According to WC, NaTlSe2 (P-6m2) has an elastic constant C44 of 15.63 GPa, a Poisson's ratio (Hill average) of 0.332, a longitudinal speed of sound in a polycrystal of 2.836 km/s, a transverse speed of sound in a polycrystal of 1.421 km/s and an elastic Debye temperature of 155.9 K.